Computed values

## FeSO4 in Pnma
r2SCAN+U results
largest atomic moment: 3.44 μB
magnetisation: 0.00 T
lead of parallel spins over the best other order: -4 meV per magnetic atom
experiment: FeSO4 (CrVO4 type, Cmcm): ordered moment 4.1 μB (for Fe)

## tetragonal CsOH·2H₂O in P4mm, #99
r2SCAN+rVV10 results
magnetic moment: 0.0 μB/atom